Crystal	System	Theory	Result
AlN	substitutional Fe impurity at the Al site (Fe_Al), charge -1, spin 2, about Cs symmetry, nucleus: Al with 4 N at 1.84 to 1.91 Å, 3.11 Å from the atom with the most spin, mean of 2 alike	DD-PBE0 on HSE06 geometries	quadrupole coupling constant CQ(²⁷Al) -4.48 MHz; Voronoi atomic spin population ρ 0.009 electrons
theta-Al2O3	oxygen divacancy (V_O–V_O), charge -1, spin 1/2, on the O site with 3 Al at a mean 1.83 Å and the O site with 3 Al at a mean 1.79 Å, about C1 symmetry, nucleus: Al with 6 O at 1.84 to 2.04 Å, 5.28 Å from the atom with the most spin	hybrid DFT (HSE06)	quadrupole coupling constant CQ(²⁷Al) 3.44 MHz; quadrupole asymmetry parameter 0.27; Voronoi atomic spin population ρ 0.006 electrons; site-projected net spin of s character (PAW sphere) 0.005 electrons; atomic p spin population ρp (PAW sphere) 0.002 electrons